Calculated properties

Q: What does LDA give for intermetallic Mo2Ru3Ni in P3m1, trigonal (strained +0.75% in shear between [11-20] and [1-100])?
A: The near-Fermi-level density of states (DOS, window half-width ≈ 0.2 eV) is 1.065 states/eV per atom.

Task: estimate the LDA+SOC result for intermetallic Ta3Nb2Rh in P4/mmm, tetragonal.
Answer: near-Fermi-level density of states (DOS, window half-width ≈ 0.2 eV) 0.813 states/eV per atom

Task: estimate the LDA result for InOsOCl4 in C2/m, monoclinic.
Answer: near-Fermi-level density of states (DOS, window half-width ≈ 0.2 eV) 0.306 states/eV per atom

Q: What does PBEsol+D3(BJ) give for intermetallic AgSn in Pmma, orthorhombic?
A: The near-Fermi-level density of states (DOS, window half-width ≈ 0.2 eV) is 0.317 states/eV per atom and the average Fermi velocity is 10.82 10⁵ m/s.

Q: What does HSEsol give for lithium oxide (Li3O) in P-31m, trigonal?
A: The near-Fermi-level density of states (DOS, window half-width ≈ 0.2 eV) is 0.066 states/eV per atom.

Q: What does r²SCAN give for magnesium yttrium palladium silicide (Mg3Y3PdSi2) in P-62m, hexagonal?
A: The near-Fermi-level density of states (DOS, window half-width ≈ 0.2 eV) is 0.332 states/eV per atom.

Task: estimate the LDA result for intermetallic WCo in Pmma, orthorhombic.
Answer: near-Fermi-level density of states (DOS, window half-width ≈ 0.2 eV) 0.832 states/eV per atom and average Fermi velocity 3.907 10⁵ m/s

Task: estimate the MVS result for intermetallic ZrNi4Ag in F-43m, cubic ((001) in-plane biaxial strain of +1.2%).
Answer: near-Fermi-level density of states (DOS, window half-width ≈ 0.2 eV) 0.690 states/eV per atom

Task: estimate the LAK result for magnesium silver boride (MgAg3B) in P63/mmc, hexagonal (keeping the MgRh3B lattice).
Answer: near-Fermi-level density of states (DOS, window half-width ≈ 0.2 eV) 0.184 states/eV per atom

Q: What does r²SCAN+rVV10 give for yttrium copper silicide (YCu2Si2) in I4/mmm, tetragonal?
A: The near-Fermi-level density of states (DOS, window half-width ≈ 0.2 eV) is 0.222 states/eV per atom.

Q: What does BLYP give for ordered Cd1.5Zn0.5Au in P4/mmm, tetragonal (remark: doubtful: it relaxed to a cell whose proportions differ from the given one's by over 8%)?
A: The near-Fermi-level density of states (DOS, window half-width ≈ 0.2 eV) is 0.378 states/eV per atom.

Q: What does PBEsol give for intermetallic ScAg2Zn in Fm-3m, cubic?
A: The near-Fermi-level density of states (DOS, window half-width ≈ 0.2 eV) is 0.598 states/eV per atom, the average Fermi velocity is 5.281 10⁵ m/s, the Hill-averaged shear modulus G_H is 23.92 GPa, the E_VRH is 66.59 GPa, the second-order elastic constant C11 is 113.9 GPa and the second-order elastic constant C12 is 97.11 GPa.

Task: estimate the r²SCAN result for L12 TiPd3 in Pm-3m.
Answer: near-Fermi-level density of states (DOS, window half-width ≈ 0.2 eV) 0.509 states/eV per atom, average Fermi velocity 2.244 10⁵ m/s, free-carrier plasma energy averaged over all directions 2.684 eV and ρ_0λ averaged over transport directions 30.84 10⁻¹⁶ Ω m²

Q: What does PBEsol+SOC give for MnIn in P6/mmm (-2% uniaxial strain along [11-20])?
A: The near-Fermi-level density of states (DOS, window half-width ≈ 0.2 eV) is 1.167 states/eV per atom, the maximum local spin moment is 3.141 Bohr magnetons and the largest magnitude of the atomic orbital moment μ_L is 0.010 Bohr magnetons.

Task: estimate the r²SCAN result for intermetallic NiSn2 in R-3m, rhombohedral (keeping the AuSn2 lattice).
Answer: near-Fermi-level density of states (DOS, window half-width ≈ 0.2 eV) 0.510 states/eV per atom

Task: estimate the r²SCAN+rVV10+SOC result for NbSn2 in I4/mmm.
Answer: near-Fermi-level density of states (DOS, window half-width ≈ 0.2 eV) 0.355 states/eV per atom and average Fermi velocity 6.271 10⁵ m/s

Q: What does r²SCAN+rVV10 give for TiSTe in P-3m1?
A: The near-Fermi-level density of states (DOS, window half-width ≈ 0.2 eV) is 0.451 states/eV per atom.

Q: What does r²SCAN+SOC give for intermetallic CdAg in I41/amd, tetragonal?
A: The near-Fermi-level density of states (DOS, window half-width ≈ 0.2 eV) is 0.265 states/eV per atom.

Q: What does r²SCAN give for ordered In0.25Ga0.75P0.25Sb0.75 in P3m1, trigonal (-2% strain applied along the [1-100] axis)?
A: The near-Fermi-level density of states (DOS, window half-width ≈ 0.2 eV) is 0.065 states/eV per atom, the energy difference ΔE with respect to the unstrained lattice is 2.766 meV atom⁻¹ and the axial stress under uniaxial loading (tensile positive) is -1.584 GPa.

Task: estimate the SCAN result for intermetallic YScZnNi in F-43m, cubic.
Answer: near-Fermi-level density of states (DOS, window half-width ≈ 0.2 eV) 0.618 states/eV per atom and average Fermi velocity 4.356 10⁵ m/s

Task: estimate the LDA result for ordered YScSe1.5S0.5 in Pm, monoclinic ((001) in-plane biaxial strain of -1%).
Answer: near-Fermi-level density of states (DOS, window half-width ≈ 0.2 eV) 0.286 states/eV per atom, energy difference ΔE with respect to the unstrained lattice 1.977 meV atom⁻¹ and half-trace of the in-plane stress tensor (compression negative) -1.566 GPa

Q: What does PBEsol give for intermetallic HfRhNiCu in Pmmm, orthorhombic ((001) in-plane biaxial strain of -1.6%)?
A: The near-Fermi-level density of states (DOS, window half-width ≈ 0.2 eV) is 0.265 states/eV per atom, the average Fermi velocity is 3.013 10⁵ m/s, the energy difference ΔE with respect to the unstrained lattice is 7.006 meV atom⁻¹ and the half-trace of the in-plane stress tensor (compression negative) is -5.348 GPa.

Q: What does r²SCAN give for intermetallic TiSn2 in I4/mmm, tetragonal?
A: The near-Fermi-level density of states (DOS, window half-width ≈ 0.2 eV) is 1.006 states/eV per atom, the average Fermi velocity is 4.312 10⁵ m/s, the free-carrier plasma energy averaged over all directions is 5.386 eV, the ab-plane unscreened plasma frequency is 5.513 eV, the Drude ħω_p (c-axis component) is 5.122 eV and the ρ_0λ averaged over transport directions is 9.306 10⁻¹⁶ Ω m².

Task: estimate the r²SCAN result for intermetallic NiPd5 in Cmmm, orthorhombic.
Answer: near-Fermi-level density of states (DOS, window half-width ≈ 0.2 eV) 1.220 states/eV per atom, degree of spin polarisation around E_F -61.33 % and maximum local spin moment 1.126 Bohr magnetons